Compound & Space group & Functional & Result \\
\hline
ZnMoO4·H2O & C2/c & r2SCAN with spin–orbit coupling & valence spin splitting 0.00 meV; valence spin splitting coefficient α 0.00 eV Å; conduction spin splitting 0.00 meV; conduction spin splitting coefficient α 0.00 eV Å \\
orthorhombic NaH2AsO4·H2O & P212121 & r2SCAN with spin–orbit coupling & valence spin splitting 1 meV; conduction spin splitting 0.00 meV \\
CaMg(PO4)F & C2/c & r2SCAN with spin–orbit coupling & valence spin splitting 0.00 meV; valence spin splitting coefficient α 0.00 eV Å; conduction spin splitting 0.00 meV; conduction spin splitting coefficient α 0.00 eV Å \\
orthorhombic Ag2MgCr2O8 & Amm2 & r2SCAN with spin–orbit coupling & valence spin splitting 0.00 meV; conduction spin splitting 0.00 meV \\
tetragonal LaPaGe2O8 & I-4m2 & r2SCAN with spin–orbit coupling & valence spin splitting 0.00 meV; conduction spin splitting 41 meV \\
Ba3Be2O5 & P21/c & r2SCAN with spin–orbit coupling & valence spin splitting 0.00 meV; valence spin splitting coefficient α 0.00 eV Å; conduction spin splitting 0.00 meV; conduction spin splitting coefficient α 0.00 eV Å \\
monoclinic C12H4Cl4S4 & P21/c & r2SCAN with spin–orbit coupling & valence spin splitting 0.00 meV; valence spin splitting coefficient α 0.00 eV Å; conduction spin splitting 0.00 meV; conduction spin splitting coefficient α 0.00 eV Å \\
monoclinic Zn3In2F8 & C2/m & r2SCAN with spin–orbit coupling & valence spin splitting 0.00 meV; valence spin splitting coefficient α 0.00 eV Å; conduction spin splitting 0.00 meV; conduction spin splitting coefficient α 0.00 eV Å \\
orthorhombic KCuHfS3 & Cmcm & r2SCAN with spin–orbit coupling & valence spin splitting 0.00 meV; valence spin splitting coefficient α 0.00 eV Å; conduction spin splitting 0.00 meV; conduction spin splitting coefficient α 0.00 eV Å \\
perovskite LaTiO2N & Imma & r2SCAN with spin–orbit coupling & valence spin splitting 0.00 meV; valence spin splitting coefficient α 0.00 eV Å; conduction spin splitting 0.00 meV; conduction spin splitting coefficient α 0.00 eV Å \\
Cs2K2ZnBi2 & R-3m & r2SCAN with spin–orbit coupling & valence spin splitting 0.00 meV; valence spin splitting coefficient α 0.00 eV Å; conduction spin splitting 0.00 meV; conduction spin splitting coefficient α 0.00 eV Å \\
monoclinic CsIn(HPO4)2 & P21/c & r2SCAN with spin–orbit coupling & valence spin splitting 0.00 meV; valence spin splitting coefficient α 0.00 eV Å; conduction spin splitting 0.00 meV; conduction spin splitting coefficient α 0.00 eV Å \\
orthorhombic FrMgInF6 & Imma & r2SCAN with spin–orbit coupling & valence spin splitting 0.00 meV; valence spin splitting coefficient α 0.00 eV Å; conduction spin splitting 0.00 meV; conduction spin splitting coefficient α 0.00 eV Å \\
Pb2UO5 & C2/c & r2SCAN with spin–orbit coupling & valence spin splitting 0.00 meV; valence spin splitting coefficient α 0.00 eV Å; conduction spin splitting 0.00 meV; conduction spin splitting coefficient α 0.00 eV Å \\
tetragonal ADA (NH6AsO4) & - & r2SCAN with spin–orbit coupling & valence spin splitting 10 meV; conduction spin splitting 0.00 meV \\
monoclinic Ba2SrAl2As4 & C2/m & r2SCAN with spin–orbit coupling & valence spin splitting 0.00 meV; valence spin splitting coefficient α 0.00 eV Å; conduction spin splitting 0.00 meV; conduction spin splitting coefficient α 0.00 eV Å \\
orthorhombic BaYCuTeS2 & Cmcm & r2SCAN with spin–orbit coupling & valence spin splitting 0.00 meV; valence spin splitting coefficient α 0.00 eV Å; conduction spin splitting 0.00 meV; conduction spin splitting coefficient α 0.00 eV Å \\
triclinic C10H14MgN4O8 & P-1 & r2SCAN with spin–orbit coupling & valence spin splitting 0.00 meV; valence spin splitting coefficient α 0.00 eV Å; conduction spin splitting 0.00 meV; conduction spin splitting coefficient α 0.00 eV Å \\
triclinic C18H28Cl4N4O10S2Zn & P-1 & r2SCAN with spin–orbit coupling & valence spin splitting 0.00 meV; valence spin splitting coefficient α 0.00 eV Å; conduction spin splitting 0.00 meV; conduction spin splitting coefficient α 0.00 eV Å \\
cubic CaRh2O4 & Fd-3m & r2SCAN with spin–orbit coupling & valence spin splitting 0.00 meV; valence spin splitting coefficient α 0.00 eV Å; conduction spin splitting 0.00 meV; conduction spin splitting coefficient α 0.00 eV Å \\
orthorhombic Ra3ThS7 & Imm2 & r2SCAN with spin–orbit coupling & valence spin splitting 1 meV; conduction spin splitting 0.00 meV \\
tetragonal AuAsO4 & I-4 & r2SCAN with spin–orbit coupling & valence spin splitting 130 meV; conduction spin splitting 62 meV \\
wadsleyite (Mg2SiO4) & Imma & r2SCAN with spin–orbit coupling & valence spin splitting 0.00 meV; valence spin splitting coefficient α 0.00 eV Å; conduction spin splitting 0.00 meV; conduction spin splitting coefficient α 0.00 eV Å \\
monoclinic C8H8Br2 & P21/c & r2SCAN with spin–orbit coupling & valence spin splitting 0.00 meV; valence spin splitting coefficient α 0.00 eV Å; conduction spin splitting 0.00 meV; conduction spin splitting coefficient α 0.00 eV Å \\
tetragonal Rb2PaOCl5 & I4mm & r2SCAN with spin–orbit coupling & valence spin splitting 85 meV; conduction spin splitting 9 meV \\
monoclinic BiInCl6 & C2 & r2SCAN with spin–orbit coupling & valence spin splitting 10 meV; conduction spin splitting 210 meV \\
triclinic C29H35NO6 & P1 & r2SCAN with spin–orbit coupling & valence spin splitting 0.00 meV; conduction spin splitting 0.00 meV \\
monoclinic NaLiSnAs2 & C2/m & r2SCAN with spin–orbit coupling & valence spin splitting 0.00 meV; valence spin splitting coefficient α 0.00 eV Å; conduction spin splitting 0.00 meV; conduction spin splitting coefficient α 0.00 eV Å \\
orthorhombic NaAgGeBr4 & Imma & r2SCAN with spin–orbit coupling & valence spin splitting 0.00 meV; valence spin splitting coefficient α 0.00 eV Å; conduction spin splitting 0.00 meV; conduction spin splitting coefficient α 0.00 eV Å \\
C12H8CdN4O2 & P21/c & r2SCAN with spin–orbit coupling & valence spin splitting 0.00 meV; valence spin splitting coefficient α 0.00 eV Å; conduction spin splitting 0.00 meV; conduction spin splitting coefficient α 0.00 eV Å \\
tetragonal FrYS4 & P4/nbm & r2SCAN with spin–orbit coupling & valence spin splitting 0.00 meV; valence spin splitting coefficient α 0.00 eV Å; conduction spin splitting 0.00 meV; conduction spin splitting coefficient α 0.00 eV Å \\
C3H9N3O3 & P-1 & r2SCAN with spin–orbit coupling & valence spin splitting 0.00 meV; valence spin splitting coefficient α 0.00 eV Å; conduction spin splitting 0.00 meV; conduction spin splitting coefficient α 0.00 eV Å \\